When P on Ga's site in Ga2SbP (I-42d) is calculated with r²SCAN with HSE06 band edges, the unpaired electrons (charge +2) is 0.00, the unpaired electrons (charge +1) is 1, the unpaired electrons (charge 0) is 0.00, the unpaired electrons (charge -1) is 1 and the unpaired electrons (charge -2) is 0.00.
When Si3N4 (amorphous) is measured, the electron affinity is 2.1 eV. When beta-Si3N4 (0001) (top layer Si3N4, then Si3N4, from the bulk band edges) is calculated with hybrid DFT (HSE06), the electron affinity is 0.94 eV.
We ran r²SCAN with HSE06 band edges on the C_P defect in γ-MnP4 (Wyckoff position 4a (0.29, 0.06, 0.52)) and found that its emission width at 300 K (hole capture at charge -1) is 0.23 eV.
When the Va_Se defect in monoclinic Cu2Al2SeS3 (C2) (growth conditions most conducive to defect formation) is calculated with r²SCAN with HSE06 band edges, the formation energy with Fermi level at valence band top (charge +2) is 1.07 eV, the formation energy with Fermi level at valence band top (charge +1) is 2.64 eV, the formation energy with Fermi level at valence band top (charge 0) is 2.47 eV, the formation energy with Fermi level at valence band top (charge -1) is 4.46 eV, the formation energy with Fermi level at valence band top (charge -2) is 7.12 eV and the formation energy with Fermi level at valence band top (charge -3) is 10.84 eV.
We ran DFT (r2SCAN) on a random alloy of LaV0.75As0.25O4 (P21/c) and found that its mean nearest neighbour distances (V–O) is 1.71 Å and its mean nearest neighbour distances (As–O) is 1.69 Å.
We ran DFT (r2SCAN) on hexagonal Ca10Pt7Si3 (0001) (P6_3/mcm) (top layer a half-occupied layer of Ca, then 3 Pt) and found that its tensile surface stress averaged over directions is 0.8 N/m.
We ran DFT (r2SCAN) on the (012) surface of YSeF (P21/m) (ending in F over Se) and found that its tensile surface stress averaged over directions is 1.3 N/m.
We ran r²SCAN with HSE06 band edges on P vacancy in BeCdGe2P4 (I-4) (in the growth that favours it most) (remark: further charges may be stable) and found that its formation energy with Fermi level at valence band top (charge 0) is 1.48 eV and its formation energy with Fermi level at valence band top (charge -1) is 2.21 eV.
When Si on Ga's site in AgGaS2 (Pna21) (in the growth that favours it most) is calculated with r²SCAN with HSE06 band edges, the formation energy with Fermi level at valence band top (charge +1) is -0.79 eV, the formation energy with Fermi level at valence band top (charge 0) is 1.56 eV and the formation energy with Fermi level at valence band top (charge -1) is 4.18 eV.
When the Va_Nb defect in monoclinic SrNb2O6 (4e Wyckoff site, (x, y, z) = (0.48, 0.03, 0.36)) is calculated with r²SCAN with HSE06 band edges, the zero phonon line (hole capture at charge -1) is 2.34 eV, the relaxation energy (hole capture at charge -1) is 1.53 eV, the mean phonon energy (hole capture at charge -1) is 39 meV, the lower bound on the Huang Rhys factor (hole capture at charge -1) is 39.3, the classical barrier to nonradiative capture (hole capture at charge -1) is 0.10 eV and the emission peak if radiative (hole capture at charge -1) is 0.80 eV.
In the lab, Zn (P63/mmc) shows a work function of 4.31 eV (293 K, photoelectric threshold). When hexagonal close-packed Zn (10-11) (top layer Zn, then Zn) is calculated with DFT (r2SCAN), the work function is 4.37 eV.
We ran DFT (r2SCAN) on hexagonal SrAgAs (10-12) (P6_3/mmc) (top layer AgAs, then 2 Sr) and found that its calculated gap at face is 0.00 eV.
We ran DFT (r2SCAN) on the Va_Nb× defect in trigonal BaBiNbO6 (P-31c) (Nb-rich conditions) and found that its formation energy is 13.18 eV.
When Sn on Bi's site in Bi2TeO6 (P21/c) is calculated with hybrid DFT (HSE06) (remark: further charges may be stable), the transition level above valence band (+1/-1) is 2.48 eV and the transition level below conduction band (+1/-1) is 2.43 eV.
When Re2TeSeS2 (P-1) is calculated with r²SCAN+rVV10, the calculated layer band gap is 1.00 eV and the calculated layer band gap with spin-orbit coupling is 0.89 eV.
We ran r²SCAN+rVV10 on Al and In on each other's sites in In7AlSb8 (F-43m) (charge: 0) and found that its energy to exchange two nearby atoms is -0.13 eV.
We ran hybrid DFT (HSE06) on Ga_Hf-Y_Zr in monoclinic HfZrO4 (Pc) (long-range-ordered alloy) (remark: Ga_Hf–Y_Zr(-4) can rearrange into a lower defect; some electrons of Ga_Hf–Y_Zr(-4) may be the host's own; the host may rearrange around Ga_Hf–Y_Zr(-4)) and found that its transition level above valence band (-2/-4) is 5.46 eV and its transition level below conduction band (-2/-4) is 0.12 eV.
We ran DD-RSH-CAM on the Ta_Y defect in YAG (Y3Al5O12) and found that its emission width at 300 K (hole capture at charge +1) is 0.72 eV.
When tetragonal Ho2Au2Sn (101) (P4_2/mnm) (top layer HoAu, then Sn) is calculated with DFT (r2SCAN), the work function is 3.66 eV.
When monoclinic Ba3Si4P6 (001) (P2_1/m) (top layer 2 P, then Ba) is calculated with DFT (r2SCAN), the surface energy is 0.65 J/m².
We ran r²SCAN with HSE06 band edges on the N_S defect in monoclinic NdCuS2 (P2_1/c) (4e Wyckoff site, (x, y, z) = (0.09, 0.73, 0.5)) (remark: 4f levels left out) and found that its transition level above valence band (0/-1) is 0.03 eV and its transition level below conduction band (0/-1) is 2.04 eV.
We ran r²SCAN+rVV10 on rhombohedral Ca2CuAl (R3m) and found that its volume is 28.6 Å³ per atom.
We ran r²SCAN with HSE06 band edges on the P_N defect in orthorhombic Ta3N5 (Cmcm) (Wyckoff position 8f (0, 0.31, 0.07), chemical potentials set by the host's decomposition products) (remark: further charges may be stable) and found that its formation energy with Fermi level at valence band top (charge +4) is -3.53 eV, its formation energy with Fermi level at valence band top (charge +3) is -1.68 eV and its formation energy with Fermi level at valence band top (charge 0) is 3.57 eV.
We ran DFT (r2SCAN) on hexagonal La3ZnAlS7 (10-10) (P6_3) (top layer a half-occupied layer of Zn, then S) and found that its filled surface states above valence top is 0.19 eV and its tensile surface stress averaged over directions is 0.2 N/m.
We ran r²SCAN+rVV10 on monoclinic Sb3AsTe6 (10-1) (P2_1/m) (top layer Te, then Sb, from the bulk band edges) and found that its electron affinity is 4.66 eV.
When the (10-11) surface of SrZn2F6 (P-31m) (ending in F over F and Zn) is calculated with DFT (r2SCAN), the surface energy is 0.52 J/m².
When F_O-N_O in baddeleyite-type HfO2 is calculated with hybrid DFT (HSE06) (remark: F_O–N_O(+6) may not be converged), the transition level above valence band (+6/+5) is 0.33 eV and the transition level below conduction band (+6/+5) is 5.36 eV.
When the Si_Ga defect in LiGaSi2O6 clinopyroxene (C2/c) (growth conditions most conducive to defect formation) is calculated with r²SCAN with HSE06 band edges (remark: further charges may be stable; The perfect crystal gains by a distortion that a defect or a carrier set off in another calculation, so it is probably unstable at 0 K, and these numbers are for the undistorted form), the formation energy with Fermi level in mid gap is 0.47 eV.
We ran hybrid DFT (HSE06) on N_O-Ta_Zr in monoclinic ZrO2 (P2_1/c) and found that its binding energy (positive if they attract) (N_O(+4) + Ta_Zr(+1) → N_O–Ta_Zr(+5)) is -0.72 eV, its binding energy (positive if they attract) (N_O(+2) + Ta_Zr(+1) → N_O–Ta_Zr(+3)) is -0.22 eV, its binding energy (positive if they attract) (N_O(-1) + Ta_Zr(+1) → N_O–Ta_Zr(0)) is 0.50 eV and its binding energy (positive if they attract) (N_O(-1) + Ta_Zr(0) → N_O–Ta_Zr(-1)) is 0.14 eV.
When β-Bi2O3 (101) (top layer Bi, then O) is calculated with DFT (r2SCAN), the filled surface states above valence top is 0.15 eV and the tensile surface stress averaged over directions is -0.3 N/m.
When interstitial O in Bi2WO4(TeO3)2 (C2/c) (in the growth that favours it most) is calculated with r²SCAN+rVV10 with HSE06 band edges (remark: further charges may be stable), the formation energy with Fermi level in mid gap is 1.34 eV.
When rhombohedral Ca2RhB (R3m) is calculated with r²SCAN+rVV10, the calculated band gap is 0.00 eV.